First-principles data

Task: estimate the r2SCAN with semicore states result for an O atom (bonded to 2 In and 1 Zn at 1.89 to 2.05 Å) in a-InGaZnO₄ obtained at a quenching rate of 270 K ps⁻¹ (quenched, defect-free, sample ID 2) (remark: such values missed their lab check; a learned potential made the glass).
Answer: C_Q (e²qQ/h) of ¹⁷O 5.64 MHz